[RPBE//r2SCAN+rVV10] NH-covered TiN(111) with one group on every site that the next nitrogen layer would occupy, (dimethylamino)trimethylsilane adsorbed, 0.93 nm² cell (remark: not checked against measurements): adsorption energy for molecular (undissociated) adsorption, negative if favorable = 0.38 eV
[rev-vdW-DF2//r2SCAN+rVV10] bare Ir(111), reaction Co(C5H5)(CO)* → Co(C5H5)* + CO* (further dissociation; following CoCp(CO)2 → Co(C5H5)(CO)* + CO*; the grafted Co is bonded to three Ir of the surface), 1.02 nm² cell (remark: not checked against measurements; a structure isn't fully relaxed; its electronic state is in doubt; other bonds change too; the initial surface has a lower form): energy of reaction = -0.63 eV
[r2SCAN+rVV10] amorphous silicon oxycarbide with 9% C and no H (modelled as Si42C10O64), reaction Si-C + NH3 → Si-NH2 + H-C of one molecule with one Si-C bond, at one 1.97 Å bond picked as typical, with the attacked Si bonded to 3 O and 1 C, and the leaving C to 4 Si at angles of 100°, 110° and 111° to the bond, with the molecule beside it, before it reacts (remark: the glass is a bond-switching model; other bonds change too): distance of the departing carbon atom from the attacked silicon atom = 1.97 Å, separation between the Si under attack and the incoming molecule's N = 4.88 Å, separation between the incoming molecule's N and the transferred H = 1.01 Å, C···H distance (leaving atom to transferred atom) = 4.59 Å
[LAK on r2SCAN geometries] low-density amorphous structure of InGaZnO4 at 5.24 grams per cubic centimetre, O atom (bonded to 2 In, 1 Ga and 1 Zn; 2.79 Å from the defect) at an O vacancy (charge +2; the missing O was bonded to 2 In and 2 Zn; nearest metals Zn at 2.3 Å, In at 2.5 Å, Zn at 3.1 Å, Ga at 3.3 Å and In at 3.3 Å) (remark: such values missed their lab check; a learned potential made the glass): nuclear quadrupole coupling constant C_Q of ¹⁷O = -1.62 MHz
[GGA-PBEsol] polar orthorhombic ZrO2 with Si substituting for 6.25% of the cations, clamped to the polar phase's (001) plane at +2% biaxial strain, in its own lowest orientation, one quasi-random Zr30Si2O64 cell (remark: not checked against measurements; the best-oriented polar phase is strongly distorted): energy difference with respect to the film in the monoclinic phase = 63.6 meV per formula unit
[GGA-PBEsol] Ti-terminated rock-salt TiN(111) / C54 TiSi2(001) junction, listed from the bottom up, matched at 7:3 surface cells, strained by up to 2.3%, each crystal's close-packed rows turned from the last one's by 18°, with a the shortest axis and c the longest (remark: the same calculation in r2SCAN missed its lab check; an idealized interface): work of adhesion between TiN (bottom) and TiSi2 (top) = 4.01 J/m2
[HSE06 hybrid DFT] H_O in a stack of (010)-oriented m-ZrO2 between (001)-oriented TiN electrodes, 1.8 Å from the electrode's outer plane at interface 1, at a site bonded to 1 Ti + 2 Zr, 9.2×10¹³ per cm² (remark: one site in one model; only its sign was checked against measurements): ΔΦB,n (> 0 when the effective work function increases) = -0.09 eV
[LDA on r2SCAN+rVV10 geometries] t-HfO2 (112) slab in vacuum (P42/nmc, 8 cation layers), indexed on a 3.6 × 3.6 × 5.2 Å cell, with 3 × (O added as a peroxide) on each face per 36 Å² cell (remark: not checked against measurements): E(parent bulk) − E(monoclinic P21/c bulk) = 114.6 meV per cation
[rev-vdW-DF2] SiH3SiH2(ads) on O-precovered Ru(0001) with an O areal density of 11.8 × 10^14 cm⁻², 1.02 nm² cell (remark: this method missed its lab check on clean surfaces; an adsorbate has partly split; an adsorbed state may be short-lived): ΔΔE_ads vs. clean surface (positive = weaker binding) = 3.60 eV
[ωB97M-V//ωB97X-D3(BJ)] the gas-phase dissociation MoO2I⁺ → MoOI + O⁺ (remark: not checked against measurements): dissociation energy at 0 K = 10.70 eV
[PBEsol ΔSCF on r2SCAN+rVV10 geometries] dried amorphous SiO2, with strained, exposed Si and 1.4 free OH per nm², N atom (bonded to 2 C and Si, and to Si of the surface) of intact adsorbed trimethyl(pyrrolidino)silane, coverage 0.69 per nm² (remark: not checked against measurements; one small patch, and a learned potential made the glass; the surface is metastable, as it has a lower form): core-level N 1s binding-energy shift (relative to N bonded to 2 C and Si in gaseous SiMe3(NC4H8)) = 2.49 eV
[r2SCAN+rVV10] monoclinic (P21/c) Hf0.5Zr0.5O2 with Al on 12.5% of the cation sites and compensating vacancies on 3.12% of the O sites, clamped to the polar phase's (111) plane at +2% biaxial strain, in its own lowest orientation, one quasi-random Hf14Zr14Al4O62 cell: effective number of nearest neighbors of Al = 5.3, mean bond distance of Al to its bonded neighbours = 1.908 Å, effective number of nearest neighbors of Hf = 6.4, mean bond distance of Hf to its bonded neighbours = 2.111 Å, effective number of nearest neighbors of Zr = 6.5, mean bond distance of Zr to its bonded neighbours = 2.133 Å
[HSE06 (partly with r2SCAN force constants) + T-matrix and Boltzmann transport] zinc-blende InP, substitutional chlorine impurity at the phosphorus site, charge +2, no free-carrier scattering, 1e20 defects/cm³, 300 K, relaxation-time approximation (remark: the same calculation in r2SCAN missed its lab check on dopants that give free carriers; the defect's scattering is probably a little low): phonon frequency at 50% cumulative lattice thermal conductivity = 0.82 THz, phonon mean free path Λ corresponding to a normalized cumulative thermal conductivity of 50% = 720 nm
[LAK on r2SCAN geometries] In-Ga-Zn oxide (amorphous, 2:1:1 metal atomic ratio), O atom (bonded to 3 In and 1 Ga; 3.05 Å from the defect) at an O vacancy holding one H (charge -1; as H on metal; the missing O was bonded to 1 In, 1 Ga and 2 Zn; nearest metals In at 1.8 Å, Zn at 2.0 Å, Zn at 2.3 Å, Ga at 2.7 Å and Ga at 3.5 Å) (remark: such values missed their lab check; a learned potential made the glass; it may ionize in a larger cell; metals trap two of the electrons, and in HSE06 such forms are almost never as stable as charge +1): nuclear quadrupole coupling constant C_Q of ¹⁷O = -2.65 MHz
[r2SCAN+rVV10] a 5-atom Rh cluster on bare ZrN(100), unreacted with the surface (remark: this method missed its lab check): energy of the heaped or upright form less the flat-lying form = -0.73 eV
[scalar-relativistic MP2] single gas-phase pair of neutral Zr and Te atoms, lowest electronic state found, relative to the separate atoms (remark: not checked against measurements): E_int at R = 1.6 Å = 23.62 eV, E_int at R = 1.8 Å = 7.655 eV, E_int at R = 2 Å = 0.015 eV, E_int at R = 2.2 Å = -3.271 eV, E_int at R = 2.4 Å = -4.148 eV
[ωB97M-V//r2SCAN+rVV10] AlEt3 adsorbed on Si(100)-(2×1), with one OH and one H on each dimer, and every OH on the same side of the row, coverage 0.85 per nm², intact (remark: not checked against measurements; counts from the monomer, though the vapour can be largely dimers): binding energy to the surface (negative if bound) = -1.50 eV
[ωB97X-D3(BJ)] gaseous Mo(MeCp)(NO)⁺, doublet, cation of: (methylcyclopentadienyl)(nitrosyl)molybdenum: center-to-ligand d_min(Mo–C) = 2.237 Å, max. central atom-ligand distance d(Mo-C) = 2.324 Å, Mo–N separation = 1.814 Å, MeCp-Mo-N angle = 122 degrees
[CCSD(T)-corrected RPA+rSE//r2SCAN+rVV10] NH3 adsorbed on a free-standing hexagonal BN monolayer, coverage 0.74 per nm², intact (remark: not checked against measurements): binding energy to the surface (negative if bound) = -0.12 eV
[DD-r2SCAN] β-Si3N4 [#176], substitutional phosphorus impurity at the nitrogen site, on the N site with 3 Si neighbours at a mean 1.74 Å, net spin 1 μB at charge +1 and 0 μB at charge 0, in a metastable form at charge +1 (remark: one charge is never the lowest (negative U); such values missed their lab check): vertical transition energy for radiative electron capture, initial charge state +1 = 4.46 eV, vertical photoionisation energy for electron release from charge state 0 = 6.66 eV, vertical emission energy for radiative capture of a hole by the defect in charge state 0 = 0.29 eV, E_abs for hole photoemission to the valence band from q = +1 (vertical) = 2.49 eV
[GGA-PBEsol] the Σ21 (111) twist grain boundary in diamond-cubic Ge (remark: not checked against measurements): W_sep = 1.76 J/m2
[HISS] Si dangling bond backed by two C and one N near the nitrided SiO₂/4H-SiC(11-20) interface, 0.6 Å into the 4H-SiC from interface 1, total charge +1, reaction: Si-H + H in a bond of the channel → bare Si + H2 (remark: one path at one site in one model; the bonds that change differ from those named; the same calculation in HSE06 missed its lab check): forward barrier height = 0.93 eV, activation energy for the reverse reaction, Ea,r = 1.08 eV, reaction energy, ΔE = -0.15 eV
[RPBE//rev-vdW-DF2] RuO(OH)(ads) → RuO(ads) + OH(ads) on RuAl(100) with Al termination (remark: this method puts whole depositions too far uphill): reaction energy at infinite separation of the adsorbed species = 0.11 eV
[CCSD(T)//ωB97X-D3(BJ)] gas-phase dissociative electron attachment e⁻ + HfCl3(NMe2) → HfCl2(NMe2)⁻ + Cl (remark: not checked against measurements): reaction threshold energy from thermochemistry at 0 K = 4.30 eV
[RPBE on rev-vdW-DF2 geometries] individual In atom on a free-standing 1H-TaS2 membrane with a single-atom Ta vacancy (remark: the same calculation in r2SCAN+rVV10 missed its lab check): maximum binding energy over all sites, relative to the free atom (positive = bound) = 3.80 eV, most favourable site energy, adatom on the perfect sheet taken as zero = -1.23 eV
[r2SCAN+rVV10//rev-vdW-DF2] solid Ru(tfac)2(CO)2, molecular crystal, space group P-1, 2 formula units per primitive cell, an ordered model of a disordered crystal (remark: the same calculation in rev-vdW-DF2 missed its lab check on differences between like compounds; melting and decomposition are ignored): decadic logarithm of the saturation pressure p_sat in Pa at 0 °C = -4.4, decadic logarithm of the saturation pressure p_sat in Pa at 25 °C = -2.5, decadic logarithm of the saturation pressure p_sat in Pa at 50 °C = -1.0, decadic logarithm of the saturation pressure p_sat in Pa at 100 °C = 1.5, T_sub(P_vap = 1 Torr) = 387 K
[r2SCAN meta-GGA] amorphous In-Ga-O with In:Ga = 1:2, O atom (neighbours Ga at 1.87 Å (which has 4 O), Ga at 1.91 Å (4 O), Ga at 1.98 Å (4 O); H at 2.28 Å; 2.28 Å from the defect) at interstitial H (charge 0; as H on metal; nearest metals Ga at 2.1 Å, Ga at 2.5 Å, In at 2.5 Å, Ga at 2.6 Å and Ga at 3.1 Å) (remark: a learned potential made the glass; this form is never the stable one in HSE06): ¹⁷O isotropic hfcc = -33.9 MHz, smallest-magnitude principal component of the oxygen-17 hyperfine interaction = -21.1 MHz, principal ¹⁷O hyperfine coupling constant of intermediate magnitude = -21.5 MHz, principal ¹⁷O hyperfine coupling constant of largest magnitude = -59.2 MHz
[r2SCAN+rVV10] polar orthorhombic Hf0.5Zr0.5O2 with Ce substituting for 6.25% of the cations, (001) film at +1% biaxial strain, one quasi-random Hf15Zr15Ce2O64 cell, single domain, axis 1 the long one and 3 along the polarization as counted from fluorite: piezoelectric tensor component e33 at fixed internal coordinates = 0.62 C/m2, internal-strain term of e33 = -2.53 C/m2, clamped-ion elastic constant C33 = 421 GPa
[ωB97M-V//ωB97X-D3(BJ)] gas-phase silylation Ti(N(CH3)2)3Cp + SiH4 → Ti(N(CH3)2)2(SiH3)Cp + HN(CH3)2 (remark: not checked against measurements): enthalpy of reaction at 298 K = 53.4 kJ/mol, Gibbs free energy of the products relative to the reactants at 100 °C and 1 bar = 42.1 kJ/mol, Gibbs free energy of the products relative to the reactants at 200 °C and 1 bar = 38.8 kJ/mol, Gibbs free energy of the products relative to the reactants at 300 °C and 1 bar = 35.5 kJ/mol, Gibbs free energy of the products relative to the reactants at 400 °C and 1 bar = 32.2 kJ/mol
[ωB97X-D3(BJ)] ligand-exchange intermediate for MoO2F2(g) + AlH3(g) → MoH(O)2F(g) + AlH2F(g), singlet, whose only reacting bonds are the old Mo-F and the new Mo-H, off the path: Mayer bond order of the longer additional O-Al bond between the two reactants = 0.52, overall charge on the first reactant's atoms by Hirshfeld (stockholder) partitioning = -0.11 e
[r2SCAN with HSE06 band edges] zinc-blende SiC, substitutional arsenic impurity at the carbon site, in the growth that favours it most, with chemical potentials relative to the elements of -0.09 eV for As and -0.43 eV for C (remark: not converged with the cell's size; not checked against measurements): defect formation energy of the +1 charge state for EF at the valence band edge = 1.18 eV, defect formation energy with EF halfway between the VBM and CBM = 2.29 eV
[r2SCAN+rVV10//rev-vdW-DF2] atomic Si overlayer on NiSi2(111), Si-terminated surface, 1.15 nm² cell (remark: not checked against measurements; lies above a mixture of thinner and denser layers in rev-vdW-DF2): mean energy of formation per adsorbate from SiH4(g) and H2(g) at 5.2 per nm² = 0.05 eV, mean energy of formation per adsorbate from SiH4(g) and H2(g) at 10.4 per nm² = -0.02 eV, mean energy of formation per adsorbate from SiH4(g) and H2(g) at 13.0 per nm² = 0.00 eV